{"formula": "Cd3Zn5S6Se2", "sg": "P3m1", "xc": "PET-MAD-S 1.6 (machine-learned potential)", "energy of formation [eV/atom]": -0.88}
{"formula": "BaLiBi", "sg": "P63/mmc", "xc": "PBEsol+D3", "remark": "doubtful: it includes the strain energy of another functional's geometry", "energy of formation [eV/atom]": -0.89}